Calculations on the monoclinic TaTe2(20-1)/tetragonal VNi3(112) interface with r2SCAN+rVV10 yield a work of separation of 1.65 J/m^2, a shortest interatomic distance across the interface of 2.40 angstrom and a contact potential difference V_CPD of -0.24 eV. Calculations on a film of orthorhombic Y3Ge5(011) on cubic ZnSe(100) with r2SCAN+rVV10 with HSE06 band edges (remark: this method failed a lab check: a barrier's change between two metals on one substrate) yield a barrier height Φ_Bn of 0.95 eV and a barrier height Φ_Bp of 1.39 eV. Calculations on a film of cubic FeRh(100) on cubic Si(100) with r2SCAN+rVV10 with HSE06 band edges (remark: this method failed a lab check: a barrier's change between two metals on one substrate) yield a barrier height Φ_Bn of 0.74 eV and a barrier height Φ_Bp of 0.37 eV. Calculations on the interface of β-Ga1.75Al0.25O3 with β-Ga0.5Al1.5O3, coherently strained to (−201)-oriented β-Al1.25Ga0.75O3 with a dielectric-dependent hybrid with spin–orbit coupling yield a CBO (β-Ga0.5Al1.5O3 relative to β-Ga1.75Al0.25O3) of 1.102 eV, a theoretical band gap E_g of β-Ga1.75Al0.25O3 of 5.501 eV and a theoretical band gap E_g of β-Ga0.5Al1.5O3 of 6.984 eV.